Simulation summary

* La7RuPt4 (Cm), Ni substituting for Pt (site 4 of 4), 1 in 12: PBEsol density of states within about 0.4 eV of the Fermi level 0.750 states/eV per atom
* YTaAl (P4/nmm), neutral Al vacancy, 24-atom cell: r2SCAN+SOC density of states within about 0.4 eV of the Fermi level 0.870 states/eV per atom
* AgAu3Cu2Ga4 (#38): r2SCAN+SOC density of states within about 0.4 eV of the Fermi level 0.291 states/eV per atom
* SnGe2Si2C (#8): LDA density of states within about 0.4 eV of the Fermi level 0.178 states/eV per atom
* MnFe6Ga (#187): PBEsol (remark: doubtful) density of states within about 0.4 eV of the Fermi level 1.026 states/eV per atom, spin polarisation near the Fermi level 1.63 %, largest spin moment on one atom 2.502 μB
* TiPd5Si (#123), neutral titanium antisite on the silicon site (TiSi), 28 atoms/cell: r2SCAN+SOC density of states within about 0.4 eV of the Fermi level 0.356 states/eV per atom
* Ta3WS6Se2 (Imm2), Sb substituting for Se, 1 in 4: HSE06+D3(BJ) density of states within about 0.4 eV of the Fermi level 0.330 states/eV per atom
* La2Pd3Zn4Al (#115), neutral vacancy on the zinc sublattice (VZn) (site 2 of 3), 30 atoms/cell: r2SCAN density of states within about 0.4 eV of the Fermi level 0.517 states/eV per atom